Q: What does B3LYP-D4/C-PCM with no outer waters give for aqueous [Pd(OH)(H2O)3]⁺ (square planar, singlet)?
A: The bond distance between palladium and the hydroxyl oxygen is 1.950 Å, the distance from Pd to the nearest coordinated water oxygen is 2.063 Å and the length of the longest palladium–water bond is 2.107 Å.